V-Cr-Ir compound V₅Cr₄Ir (P4/mmm) by r2SCAN → V 3d partial density of states at the Fermi level per eV per V atom 0.70, Cr 3d partial density of states at the Fermi level per eV per Cr atom 0.42, Ir 5d partial density of states at the Fermi level per eV per Ir atom 0.27
Cr-Al compound CrAl₁₄ (P4₂/mnm) by r2SCAN → Cr 3d partial density of states at the Fermi level per eV per Cr atom 0.88, Al 3p partial density of states at the Fermi level per eV per Al atom 0.24